We ran DFT (LDA) on trigonal NaPbIrH$_{6}$ (P3m1) and found that its formation energy per atom is -0.24 eV atom⁻¹.
When tetragonal WCrN (P4/nmm) is calculated with SCAN, the formation energy per atom is -0.20 eV atom⁻¹.
When tetragonal Ti$_{2}$Mg (I4/mmm) is calculated with SCAN, the formation energy per atom is 0.02 eV atom⁻¹.
In experiments on CuGaSe2 (I-42d), the formation enthalpy is -316.6 kJ/mol. We ran DFT (LDA) on chalcopyrite copper gallium diselenide and found that its formation energy per atom is -0.46 eV atom⁻¹.
When tetragonal Zn$_{5}$GaSn (P4/mmm) is calculated with DFT (LDA), the formation energy per atom is 0.17 eV atom⁻¹.
When orthorhombic MgSn$_{3}$Se$_{4}$ (Cmmm) is calculated with MS2 (remark: doubtful: it includes the strain energy of another functional's geometry), the formation energy per atom is -0.60 eV atom⁻¹.
When trigonal Sc$_{3}$NiPt$_{2}$ (P$\bar{3}$m1) is calculated with DFT (LDA), the formation energy per atom is -1.01 eV atom⁻¹.
We ran SevenNet-l3i5 (machine-learned potential) on orthorhombic NbZrTi$_{2}$N$_{4}$ (Pmm2) and found that its formation energy per atom is -1.49 eV atom⁻¹.
When monoclinic Mg$_{2}$Zn$_{2}$CdS$_{2}$Te$_{3}$ (Cm) is calculated with DFT (LDA) (remark: doubtful: it includes the strain energy of another functional's geometry), the formation energy per atom is -0.70 eV atom⁻¹.
We ran r2SCAN+D3(BJ) on monoclinic Sn$_{2}$TeSe$_{4}$S$_{2}$ (C2) and found that its formation energy per atom is -0.32 eV atom⁻¹.
We ran vdW-DF-cx on hexagonal LaNiAl (P$\bar{6}$2m) (remark: doubtful: it includes the strain energy of another functional's geometry) and found that its formation energy per atom is -0.47 eV atom⁻¹.
We ran r2SCAN+SOC on rhombohedral SrPd$_{2}$In (R$\bar{3}$m) and found that its formation energy per atom is -0.69 eV atom⁻¹.
We ran hybrid DFT (HSE06) on rhombohedral Sc$_{2}$SbS (R$\bar{3}$m) and found that its formation energy per atom is -1.53 eV atom⁻¹.
When CsZnTlCl4 (I4mm) is calculated with DFT (r2SCAN), the formation energy per atom is -1.59 eV atom⁻¹.
We ran TPSS on cubic PtAlSi (F$\bar{4}$3m) and found that its formation energy per atom is -0.65 eV atom⁻¹.
When Cs3KRb2Au3Cl3 (Cm) is calculated with r2SCAN+D3(BJ), the formation energy per atom is -1.25 eV atom⁻¹.